DFT results

Crystal	System	Method	Result
Ni(CH2CHCH2)Cp adsorbed on Si-terminated NiSi2(111) precovered with 15.6 Ni per nm²	in-plane cell area 1.15 nm²	rev-vdW-DF2	minimum Ni-Ni bond length between adsorbate and surface 2.32 angstrom; shortest Ni-Si distance (adsorbate Ni, surface Si) 2.39 angstrom; shortest C-Ni distance (adsorbate C, surface Ni) 2.04 angstrom; shortest H-Ni distance (adsorbate H, surface Ni) 1.83 angstrom; maximum C-C bond length within the adsorbate 1.49 angstrom; maximum Ni–C bond distance in the adsorbate 2.25 angstrom
NiO(iPr-dad) adsorbed on Ni(111)	iPr-dad: 1,4-diisopropyl-1,4-diazabutadiene	rev-vdW-DF2	minimum Ni-Ni bond length between adsorbate and surface 2.33 angstrom; shortest N-Ni distance (adsorbate N, surface Ni) 1.91 angstrom; shortest C-Ni distance (adsorbate C, surface Ni) 2.01 angstrom; shortest O-Ni distance (adsorbate O, surface Ni) 1.88 angstrom; maximum C-C bond length within the adsorbate 1.53 angstrom; d(Ni–N) in the adsorbate 1.91 angstrom